Simulation summary

When a sheet of ZnPSeS2 [C2/m] (1 layer) is calculated with HSE06+D3, the calculated band gap is 3.08 eV.
We ran DFT-HSE06 on the V4AuAlC2 (11-20) surface [P-6m2] (7.2 Å film) and found that its calculated band gap is 0.00 eV.
We ran DFT-r2SCAN on niobium-site tantalum in Ti2NbAl3 [P-3m1] (1 in 6) and found that its substitution energy is 0.17 eV.
We ran PET-OMat-S (machine-learned potential) on In2Ga2PSb3 [P3m1] and found that its shear modulus (Hill average) is 23.30 GPa, its Young's modulus (Hill average) is 59.27 GPa, its elastic constant C11 is 74.55 GPa, its elastic constant C12 is 31.16 GPa, its elastic constant C13 is 20.94 GPa and its elastic constant C33 is 95.10 GPa.